{"compound": "rubidium gallium selenide (RbGaSe2)", "space_group": "I4/mcm, #140", "method": "HSE06", "calculated energy gap [eV]": 3.16}
{"compound": "cesium silver bismuth fluoride (CsAg7Bi8F32)", "space_group": "Imm2, #44", "method": "r²SCAN0", "calculated energy gap [eV]": 5.72}
{"compound": "RuTeSe", "space_group": "Pmn21", "method": "DD-r²SCANH with spin-orbit coupling", "calculated energy gap [eV]": 0.99}
{"compound": "GeSi11As", "space_group": "Cm, #8", "method": "HSE06", "calculated energy gap [eV]": 0.72}